Computed values

Formula; System; Theory; Remark; Result
alpha-cristobalite SiO2 (101) surface carrying 4.9 × 10¹⁴ single silanols/cm²; "band of the bend of OH bonded to Hf (the lower in wavenumber of 2 such; one mode per cell) at the reacting site after the step O-Hf(NEtMe)(OH)2* + H2O → O-Hf(OH)3* + HNEtMe (earlier: Hf(NEtMe)4 binds at O-H and loses NEtMe as HNEtMe, then H2O replaces the grafted group's NEtMe with OH, releasing HNEtMe (twice)), in-plane cell area of 1.6 nm²"; rev-vdW-DF2; "not checked against measurements; the product may have lower forms; less sure, as it couples to atoms that were held"; IIR per cell (E ⊥ surface) 0.4 km/mol
ZrO2 (polar orthorhombic, No. 29) doped with Y and Nb on 6.25% and 6.25% of the cation sites respectively; uniform switching through the tetragonal structure, (001) film, ε_biax = +2%, one quasirandom Zr28Y2Nb2O64 cell; r2SCAN+rVV10; the tetragonal structure is no minimum here, so the path may pass by others; "mean distance moved by the anions relative to the cations 0.510 Å; path-averaged dynamical charge of the anion -1.89 e"
aluminum substituted on a Si site at the CSL interface between C54-type TiSi2(001) and bcc Ta(110); most stable site, one solute atom per 1.18 nm², matched at 6:15 surface cells, rotated by 10.7°, Ta strained by 1.6% and 0.2%, with a the shortest axis and c the longest; r2SCAN; an idealized interface, with no sites tried inside the Ta; "d_min(Al-Si) at the Al solute 2.53 Å; d_min(Al-Ti) at the Al solute 2.78 Å; Bader charge on the Al solute atom 1.10 e; Voronoi volume VV of solute Al 15.4 Å^3"
amorphous HfO2 surface with OH at an areal density of 6.7 nm⁻²; "Cl atom (in Cl4Ta; bonded to Ta; accepting an H bond from O) of the adsorbed product of the step O-H* + TaCl5 → O-TaCl4* + HCl, surface coverage 0.84 nm⁻²"; r2SCAN ΔSCF on r2SCAN+rVV10 geometries; "its lab check passed, but had no case like this; one small patch, and a learned potential made the glass; the product may have lower forms"; Cl 2p3/2 core-level binding energy (CLBE, from the surface's pre-adsorption vacuum level, aligned to one measured peak) 202.72 eV
reaction of Si(NH2)(OH)2-NHSiH3 (cluster model of silicon nitride) with HO2⁻ in water that cleaves the Si-N bond of the cluster while leaving the O-O bond of HO2⁻ intact; 3 additional explicit H₂O, etchant at 1 mol L⁻¹, associative reaction path; ωB97M-V/C-PCM//B3LYP-D4; "this method missed its lab check; the change with temperature is unreliable; a deeper minimum may come first, from which it would be higher; ωB97M-V's Si-N barriers are far below those from measured etch rates"; base-10 logarithm of the per-bond Eyring rate in s⁻¹ at 80 °C and an etchant concentration of 1 mol L⁻¹ 5.4
amorphous Ga-Zn oxide (Ga:Zn = 1:1); "Zn atom (bonded to 3 O; to 4 O without the defect; 1.62 Å from the defect) at an O vacancy (charge 0; the missing O was bonded to 1 Ga and 2 Zn; nearest metals Ga at 1.5 Å, Zn at 1.6 Å, Zn at 1.8 Å, Zn at 2.9 Å and Zn at 3.8 Å)"; LAK on r2SCAN geometries; "such values missed their lab check; a learned potential made the glass"; ⁶⁷Zn quadrupolar coupling constant C_Q 17.2 MHz
clean Au(111) single-crystal surface; ordered monolayer of the alcohol C12H26O (R-OH → RO* + ½ H2, R = dodecyl); optB88-vdW on rev-vdW-DF2 geometries; "this kind of calculation missed its lab check; without the herringbone reconstruction"; grafting density σ with minimum energy per molecule (σ = 3.92, 4.58 or 5.49) 4.58 molecules/nm²
In-Zn-O in the amorphous phase (In:Zn at. ratio 1:2); "O atom (bonded to 2 In and 2 Zn; to 2 In and 1 Zn without the defect; 3.90 Å from the defect) at interstitial H (charge -1; as H on metal; nearest metals Zn at 1.6 Å, In at 1.8 Å, Zn at 2.3 Å, Zn at 3.3 Å and In at 3.4 Å)"; r2SCAN; "not checked against measurements; a learned potential made the glass; usually not the lowest form at this charge; without the cell's charged background, about 0.2 eV higher per unit of positive charge; with the core hole its sign may differ"; "initial-state chemical shift of the O 1s binding energy from its mean in the defect-free film -0.28 eV; O 1s binding energy shift without final-state effects, relative to the same atom in the absence of the defect 0.20 eV"
a free-standing (001) film of 10 cation layers cut from rutile (P42/mnm) TiO2; 2×2 cell, with 3 × (O added as a peroxide) on each face per 84 Å² cell; r2SCAN+rVV10; not checked against measurements; "mean cation q_Bader (cation layer 1 from the surface, two-face average) 2.23 e; mean cation q_Bader (cation layer 2 from the surface, two-face average) 2.32 e; mean cation q_Bader (cation layer 3 from the surface, two-face average) 2.34 e; mean cation q_Bader (cation layer 4 from the surface, two-face average) 2.35 e; mean cation q_Bader (cation layer 5 from the surface, two-face average) 2.35 e"
amorphous Ga-Zn oxide (Ga:Zn = 1:5); "Zn atom (bonded to 5 O and 1 H; to 5 O without the defect; 2.05 Å from the defect) at an O vacancy with one H 2.4 Å away (charge -1; as H on metal; the missing O was bonded to 4 Zn; the metals nearest to the vacant site are Zn at 1.6 Å, Zn at 1.6 Å, Zn at 1.8 Å, Zn at 2.3 Å and Zn at 3.2 Å)"; HSE06 on r2SCAN geometries; "such values missed their lab check; a learned potential made the glass; the structure isn't a minimum in HSE06; it may ionize in a larger cell; metals trap two of the electrons, and in HSE06 such forms are almost never as stable as charge +1; the sign means little, as η is near 1"; ⁶⁷Zn quadrupolar coupling constant C_Q 10.0 MHz
amorphous In-Ga-Zn oxide (In:Ga:Zn = 10:1:1); "O atom (bonded to 3 In; 2.68 Å from the defect) at an O vacancy holding one H (charge -1; as H on metal; the missing O was bonded to 3 In; nearest metals In at 1.8 Å, In at 2.2 Å, In at 2.2 Å, In at 2.9 Å and In at 3.6 Å)"; r2SCAN; "not checked against measurements; a learned potential made the glass; it may ionize in a larger cell; metals trap two of the electrons, and in HSE06 such forms are almost never as stable as charge +1; without the cell's charged background, about 0.2 eV higher per unit of positive charge; with the core hole its sign may differ"; "initial-state chemical shift of the O 1s binding energy from its mean in the defect-free film -0.04 eV; O 1s binding energy shift without final-state effects, relative to the same atom in the absence of the defect -0.13 eV"
protolytic elimination of H2 from GeH3I + HI to form GeH2I2 in the gas phase; -; transition-state theory with Eckart tunneling on PBE0-D3(BJ)//ωB97X-D3(BJ); the same calculation in ωB97M-V missed its lab check on rates; "base-10 logarithm of the limiting high-pressure rate constant k∞ in cm³ molecule⁻¹ s⁻¹ at 100 °C -31.1; base-10 logarithm of the limiting high-pressure rate constant k∞ in cm³ molecule⁻¹ s⁻¹ at 200 °C -27.2; base-10 logarithm of the limiting high-pressure rate constant k∞ in cm³ molecule⁻¹ s⁻¹ at 300 °C -24.6; base-10 logarithm of the limiting high-pressure rate constant k∞ in cm³ molecule⁻¹ s⁻¹ at 400 °C -22.8"
interstitial H near the interface of amorphous HfO2 on monolayer WSe2; 5.6 Å into the amorphous HfO2 from interface 2, bonded to 1 O at charge +1, bonded to 3 Hf at charge -1, Fermi level at the VBM of monolayer WSe2, against H2 molecules; r2SCAN+rVV10; "one site in one model; not checked against measurements"; "defect formation energy in charge state +1 -0.63 eV; defect formation energy in charge state 0 2.40 eV; defect formation energy in charge state -1 2.00 eV"
bare wurtzite ZnO(10-10); reaction Sn(NMe2)4 → Sn(NMe2)3* + NMe2* (dissociative adsorption), 1.34 nm² cell; rev-vdW-DF2//r2SCAN+rVV10; not checked against measurements; "adsorption energy of the reactant before it reacts (negative values mean binding) -3.04 eV; E(product, best site found) − E(separated reactants) -3.42 eV"
H-covered Si(110) with one adatom bound to each topmost Si; "etch step (*Si)SiF3 + HCl(g) → *SiH + SiClF3(g) (HCl breaking the last Si-Si back bond; once the site has reacted with 2 HF), simulation cell of 1.25 nm²"; r2SCAN+rVV10; its k-points omit Γ, so the gap may be too wide; "E_HOMO − E_vac of the slab before reaction -5.54 eV; energy of the lowest unoccupied state of the initial slab, referenced to vacuum -3.48 eV"
the reactant complex of the gas-phase abstraction IrH(CO)4 + O → Ir(CO)4 + OH; triplet; PBE0-D3(BJ)//ωB97X-D3(BJ); "not checked against measurements; strong spin-orbit coupling is left out"; H(298 K) − ΣH(free reactants, 298 K) -27.4 kJ mol⁻¹